{"formula": "thermal ALD Rh on Rh(111), pulse sequence RhH(CO)4 → NH3 → H2", "case": "doses: 10 Pa for 2 s then 100 Pa for 10 s then 100 Pa for 10 s, with 5 s purges", "xc": "a mean-field microkinetic model on rev-vdW-DF2 (worse than guessing on published processes)", "remark": "this model missed its lab check; the model has no sink for the precursor's carbon, so any that stays limits growth; unlimited, CVD-like growth from an endless supply of gas, with solid C favoured", "net Rh growth per cycle at 200 °C [atoms/nm²]": 5200, "net Rh growth per cycle at 300 °C [atoms/nm²]": 150000}
{"formula": "amorphous Si4O5N2", "case": "one CO2 molecule, at one cell's bottleneck, in a ring of 7 Si, 3 N and 4 O atoms, centred 2.2 Å from the nearest atom of the undisturbed glass, closest contact O to O 2.42 Å", "xc": "PBE0-D3(BJ) on r2SCAN+rVV10 geometries", "remark": "not checked against measurements; a learned potential made the glass; for the intact gas, which may also react with the glass", "permeation activation energy EP (maximum along the most favorable pathway through the glass, measured from the free gas) [eV]": 2.64, "activation energy for diffusion, from the most stable site to the top of the easiest path through the glass [eV]": 2.98}
{"formula": "a-InGaZnO (In:Ga:Zn = 3:2:1)", "case": "Ga atom (neighbours O at 1.84, 1.84 and 1.86 Å; nearest metal In at 2.87 Å; 1.82 Å from the defect) with the most spin in its sphere at an O vacancy (charge +1; the missing O was bonded to 3 In and 1 Ga; nearest metals Ga at 1.8 Å, In at 2.3 Å, In at 2.6 Å, In at 2.7 Å and In at 3.7 Å)", "xc": "r²SCAN", "remark": "a learned potential made the glass; this form is never the stable one in HSE06", "local s spin magnetization inside the PAW sphere [electrons]": 0.095, "p component of the local spin magnetization in the PAW sphere [electrons]": 0.097, "d contribution to the atomic spin moment inside the PAW sphere [electrons]": 0.004}
{"formula": "single gas-phase pair of neutral Ti and In atoms", "case": "lowest electronic state found, classical scattering by the repulsive part of the potential, by centre-of-mass energy", "xc": "scalar-relativistic PBE0", "remark": "not checked against measurements", "momentum-transfer cross section at 100 eV [Å²]": 4.47, "momentum-transfer cross section at 300 eV [Å²]": 2.67, "momentum-transfer cross section at 1000 eV [Å²]": 1.41, "momentum-transfer cross section at 3000 eV [Å²]": 0.726}
{"formula": "hexagonal zirconium diboride (ZrB2)", "sg": "P6/mmm", "case": "V_B–H complex", "xc": "r2SCAN+rVV10 on rescaled r2SCAN geometries", "remark": "not checked against measurements", "log₁₀(N_vac/N_host) for a trapped H fraction of 0.5 at T = 100 °C": -27.0, "log₁₀(N_vac/N_host) for a trapped H fraction of 0.5 at T = 400 °C": -15.3, "log₁₀(N_vac/N_host) for a trapped H fraction of 0.5 at T = 800 °C": -10.0}
{"formula": "clean AlN(10-10)", "case": "surface Al atom (bonded to 3 N, and to N of the adsorbate; 0.1 Å below the adsorbate-free surface's top heavy atom) beside intact adsorbed aniline, coverage 1.08 per nm²", "xc": "HSE06 ΔSCF on r2SCAN+rVV10 geometries", "remark": "its lab check passed, but had no case like this", "EB(Al 2p3/2) − EB(substrate Al 2p3/2) [eV]": 0.35}
{"formula": "ClF3 adsorbed on α-quartz SiO2(0001) with 9.7 geminal silanols per nm²", "case": "coverage 0.70 per nm², intact", "xc": "HSE06-D3//r2SCAN+rVV10", "remark": "the same calculation in r2SCAN+rVV10 missed its lab check", "adsorption energy E_ads (negative = exothermic) [eV]": -0.36}
{"formula": "substitutional Ni on one Si site 3.1 Å below the Si-terminated PtSi(011) surface", "case": "axes b < a < c, Ni relaxes off the site", "xc": "r2SCAN+rVV10 on rescaled rev-vdW-DF2 geometries", "remark": "the same calculation in rev-vdW-DF2 missed its lab check on pure metals", "substitutional defect formation energy E_f (μ_Ni from ferromagnetic bulk Ni, μ_Si from bulk Si) [eV]": 1.07, "impurity segregation energy, E(this site) − E(same site type 5.1 Å deep) [eV]": 0.06}
{"formula": "tetragonal (P42/nmc) Hf0.5Zr0.5O2 with Gd on 6.25% of the cation sites and Ta on 6.25% of the cation sites", "case": "stress-free, one quasi-random Hf14Zr14Gd2Ta2O64 cell", "xc": "PBEsol", "remark": "not checked against measurements", "min(apc, bpc, cpc) [Å]": 5.072, "pseudocubic lattice parameter bpc, with apc ≤ bpc ≤ cpc [Å]": 5.084, "largest of the three pseudocubic cell lengths [Å]": 5.184}
{"formula": "intermediate minimum on the potential energy surface for the gas-phase ligand exchange MoF6 + AlI3 → MoF5I + AlFI2", "case": "singlet, with both the old and the new bonds", "xc": "PW6B95-D3(BJ)//ωB97X-D3(BJ)", "remark": "not checked against measurements", "enthalpy relative to the separated reactants at 298 K [kJ/mol]": -46.5}
{"formula": "layer of Al adatoms on the (110) surface of Mo", "case": "1.12 nm² cell", "xc": "rev-vdW-DF2", "remark": "not checked against measurements; lies above a mixture of thinner and denser layers in rev-vdW-DF2", "average formation energy per adsorbate at a coverage of 3.6 nm⁻², relative to bulk Al [eV]": -0.76, "average formation energy per adsorbate at a coverage of 5.3 nm⁻², relative to bulk Al [eV]": -0.80, "average formation energy per adsorbate at a coverage of 7.1 nm⁻², relative to bulk Al [eV]": -0.83, "average formation energy per adsorbate at a coverage of 8.9 nm⁻², relative to bulk Al [eV]": -0.86}
{"formula": "polar orthorhombic (Pca21) ZrO2 with Al on 6.25% of the cation sites and compensating vacancies on 1.56% of the O sites", "case": "(001) film at +1% biaxial strain, one quasi-random Zr30Al2O63 cell", "xc": "r²SCAN", "remark": "not checked against measurements; the polar phase is strongly distorted", "mean static dielectric constant at fixed strain": 29.9, "out-of-plane static dielectric constant at fixed strain": 36.1, "mean electronic dielectric constant": 4.90, "static dielectric tensor component ε11 at fixed strain, with 1 along the long axis a": 21.6, "κ along b (static, fixed strain)": 32.0, "static dielectric constant along the polar c axis at fixed strain": 36.1}
{"formula": "tetragonal Ru2Al3", "sg": "I4/mmm", "case": "randomly distributed substitutional Al on Ru sites, 3.0 per 100 lattice sites, or 8% of the Ru sites", "xc": "PBEsol", "density ρ [g/cm³]": 6.63, "volume dilatation referred to a perfect lattice of as many sites (uncertain by no less than 0.5 percentage points) [%]": 1.0}
{"formula": "B–N hydrolysis (cluster: B(OH)2-NHSiH3, model for: SiBN, reagent and solvent: water)", "case": "3 further explicit waters, in pure water, associative path", "xc": "ωB97M-V/C-PCM//B3LYP-D4", "remark": "this method missed its lab check", "free energy of the pre-reaction complex with respect to the isolated reactants at 25 °C [kJ/mol]": 12.7, "relative Gibbs energy of intermediate 1 (adduct, 25 °C, separated reactants = 0) [kJ/mol]": 70.5, "G_rel of the 2nd TS (3 H transfers, T = 25 °C, zero at isolated reactants) [kJ/mol]": 90.6, "Gibbs free energy of the second intermediate (adduct) relative to the separated reactants at 25 °C [kJ/mol]": 24.8, "ΔG(TS3, B–N cleavage) vs. separated reactants at 25 °C [kJ/mol]": 32.8, "free energy of the product complex with respect to the isolated reactants at 25 °C [kJ/mol]": -2.1}
{"formula": "gaseous InCl2(OtBu)", "case": "name: (tert-butoxo)dichloroindium", "xc": "ωB97M-V//ωB97X-D3(BJ)", "anion energy change on optimisation from the neutral molecule's geometry [eV]": -1.36}
{"formula": "a free-standing (001) film of 6 cation layers cut from tetragonal (P42/nmc) ZrO2", "case": "indexed on a 3.6 × 3.6 × 5.2 Å cell, with 2 × (O replaced by NH) on each face per 26 Å² cell", "xc": "r2SCAN on r2SCAN+rVV10 geometries", "remark": "not checked against measurements; sensitive to the arrangement of H", "absolute difference in E_vac between the top and bottom surfaces [eV]": 0.00}